Calculated properties

crystal & space group & system & measured & functional & remark & result \\
\hline
LiCuSe & P6_3mc, no. 186 & - & - & GGA-PBE & - & crystallographic density D_x 5.17 g/cm^3; energy above the convex hull of competing phases 45 meV atom⁻¹; energy of cohesion 3.23 eV per atom \\
KAgCdTe2 & I-4m2, no. 119 & - & - & r²SCAN & - & volume per atom 32 Å³/atom \\
LaPt2Al3 & Cmcm, no. 63 & - & - & r²SCAN & - & magnetic moment per atom 0.0 Bohr magnetons per atom \\
NaCoSeCl & P4/nmm, no. 129 & u: 8.1, double counting: following, kelvin: 600 & - & PBEsol+DMFT at 600 K with U = 8.1 eV & - & magnetic-ion contribution to the states at the poorer edge of the DMFT gap (0 if there is no gap or a wide band sets it) 0.0 % \\
In2Bi & P63/mmc & - & - & r²SCAN & - & crystallographic density D_x 8.38 g/cm^3; energy above the convex hull of competing phases 85 meV atom⁻¹; energy of cohesion 2.33 eV per atom; DOS at the Fermi level 0.42 per eV per atom \\
CaPtPb & P4/nmm, no. 129 & - & - & r²SCAN & - & volume per atom 26 Å³/atom \\
LaAcBiI5 & C2/m, no. 12 & - & - & r2SCAN+rVV10 & - & magnetic moment per atom 0.0 Bohr magnetons per atom \\
Lu4V3ReO14 & R-3m, no. 166 & - & - & PBE0 & - & formation energy -3.0 eV per atom \\
LiSr4B3N6 & Im-3m, no. 229 & - & density = 3.797 g/cm³ (cubic, X-ray density) & r²SCAN & - & crystallographic density D_x 3.81 g/cm^3; energy above the convex hull of competing phases -39 meV atom⁻¹; energy of cohesion 5.28 eV per atom \\
Bi2AlS2Br5 & P-1, no. 2 & - & - & r2SCAN+D4 & - & formation energy -0.9 eV per atom \\
RbCaFe4As4 & P4/mmm, no. 123 & double counting: fixed, kelvin: 600 & RbCaFe4As4 (1144, P4/mmm): band gap = 0 eV (a metal, no gap) & PBEsol+DMFT at 600 K with a fixed double counting, paramagnetic & - & band gap of the paramagnetic state from DMFT 0.0 eV; DMFT mass enhancement 3.1; linear specific-heat coefficient γ (DMFT, per f.u.) 71.0 mJ/(mol K²); largest persistent on-site moment along one axis in the paramagnetic DMFT solution 1.4 μB; maximum DMFT instantaneous local moment √⟨m_z²⟩ 2.21 μB \\
SrEuNi4P4 & P4/mmm, no. 123 & - & - & r²SCAN & - & volume per atom 16 Å³/atom \\
Ba2TiReO6 & R-3m & - & - & r2SCAN+U & - & largest atomic magnetic moment 1.15 μB; saturation magnetization 0.00 T \\
Os7IrB2 & P3m1, no. 156 & - & - & GGA-PBE & - & volume per atom 13 Å³/atom \\
YHf2NbO8 & C2, no. 5 & - & - & r²SCAN & - & crystallographic density D_x 7.88 g/cm^3; energy above the convex hull of competing phases 52 meV atom⁻¹; energy of cohesion 7.41 eV per atom \\
Be3H4F2 & C2, no. 5 & - & - & r²SCAN & - & crystallographic density D_x 1.44 g/cm^3; energy above the convex hull of competing phases 42 meV atom⁻¹; energy of cohesion 3.69 eV per atom \\
Ba3GeO5 & I4/mcm, no. 140 & - & - & GW (G₀W₀@r2SCAN) & - & computed bandgap 5.2 eV \\
FeCoPt & Imm2, no. 44 & - & - & r²SCAN & - & crystallographic density D_x 13.22 g/cm^3; energy above the convex hull of competing phases 65 meV atom⁻¹; energy of cohesion 5.23 eV per atom; DOS at the Fermi level 0.45 per eV per atom \\
ErRhBe & Pnma, no. 62 & - & - & GGA-PBE & - & formation energy -0.6 eV per atom \\
K2MnSe2 & Ibam, no. 72 & - & - & r2SCAN+rVV10 & - & computed bandgap 2.6 eV \\
CsAu5Se3 & Pmma & - & - & GGA-PBE & - & magnetic moment per atom 0.0 Bohr magnetons per atom \\
SrFeSi & P4/nmm & - & - & r2SCAN+rVV10 & - & volume per atom 22 Å³/atom \\
erbium orthoaluminate & Cmcm, no. 63 & - & - & r²SCAN & 4f moments left out & magnetic moment per atom 0.0 Bohr magnetons per atom \\
β-cadmium(II) oxalate & - & gap: HSE06, wavelength: 589, thickness: 500 & - & r²SCAN & - & computed Kane energy at the minimum direct band gap 0.12 eV \\